DFT results

| formula | space group | method | remark | result |
|---|---|---|---|---|
| MoS4Sn | No. 82 | mBEEF | doubtful: the gap is so narrow that the bands may be inverted | hole effective mass mh* harmonically averaged over directions 0.340 m_0 |
| ReVZr2 | No. 166 | DFT-PBEsol | - | theoretical density 9.826 g/cm^3; average nearest-neighbor distance ⟨dNN⟩ 2.841 Å; unit cell dimension a 4.636 Å; lattice parameter c 11.43 Å; average distance from the Re site to its 8 nearest neighbors 2.845 Å |
| Ga2LuSrZn2 | No. 164 | HISS | - | N(E) within ~0.2 eV of EF 0.316 states/eV per atom |
| Al2CS | No. 122 | DFT-PBEsol | - | ΔEf -0.58 eV per atom |